H-Si(110) surface with each top Si atom singly terminated, etch step (*Si)(*SiH)SiF2 + F2(g) → (*Si)SiF3 + *SiHF (F2 breaking the Si-Si chain bond; once the site has reacted with 1 HF), periodic slab with a lateral area of 1.25 nm² / r2SCAN+rVV10 (remark: the molecule's second half may instead land elsewhere or escape) / shorter of the two new Si-F bond lengths in the product: 1.59 angstrom / newly formed Si-F bond distance in the relaxed product, longer of two: 1.61 angstrom
α-quartz SiO2 (0001), 9.7 F/nm², etch step (*O)2SiF2 + F(g) → (*O)SiF3 + *O• (F• breaking the Si-O back bond, from the Si side), lateral cell area of 1.44 nm² / r2SCAN+rVV10 / r(Si–F) for the newly formed bond, product: 1.57 angstrom
(100)-oriented Si0.5Ge0.5 with a 2×1 surface whose dimer atoms each carry one H, etch step (*Ge)2(*GeH)SiF + HF(g) + H2O(g) → (*Ge)(*GeH)SiF2 + *GeH + H2O(g) (HF breaking the Si-Ge back bond, with H2O as the proton's relay), at the Si atom initially bonded to one F (1.61 Å) and three Ge (2.38, 2.39, 2.45 Å), 2.39 Å bond cleaved, 1.22 nm² surface cell / r2SCAN+rVV10 (remark: one random arrangement of the alloy) / length of the new silicon–fluorine bond in the reaction product: 1.60 angstrom / length of the new germanium–hydrogen bond in the reaction product: 1.54 angstrom